r2SCAN gives F6 Hg2 Mg2 S1 (Fd-3m) a mean Bader charge (Mg) of 1.80 e, a mean Bader charge (Hg) of 0.97 e, a mean Bader charge (S) of -0.34 e and a mean Bader charge (F) of -0.87 e.

r2SCAN predicts that La2 Pt1 Si3 (Fmmm) has a mean Bader charge (La) of 1.55 e, a mean Bader charge (Pt) of -1.79 e and a mean Bader charge (Si) of -0.44 e.

r2SCAN gives Al4 Si6 Y3 (P-3m1) a mean Bader charge (Y) of 1.62 e, a mean Bader charge (Al) of 1.86 e and a mean Bader charge (Si) of -2.05 e.

r2SCAN gives ScMgGaSn (Pmmm) a mean Bader charge (Sc) of 1.35 e, a mean Bader charge (Mg) of 1.47 e, a mean Bader charge (Ga) of -1.23 e and a mean Bader charge (Sn) of -1.59 e.